Simulation summary

Crystal  System  Method  Remark  Isotropic S-33 hyperfine coupling constant of the atom with the largest spin density, charge state +5 [MHz]
near-interfacial V_O defect with one S atom added, a-HfO$_2$ on a-In$_2$O$_3$  2.4 Å into the amorphous In2O3 from interface 1  HSE06  one site in one model; the passivant doesn't stay bonded at the defect; this method missed its lab check  21.4